Simulation summary

At the DFT-PBE level, Ag$_3$Rh in P$\bar{6}$m2 (in the Ru$_3$Rh lattice) (remark: doubtful) shows a spin polarization near E$_F$ of -24.68 % and a maximum spin magnetic moment on a single atom of 0.258 μB. At the PET-OMAD-S (machine-learned potential) level, NaLi$_7$Se$_4$ in P$\bar{4}$3m shows an incompressibility of 32 GPa.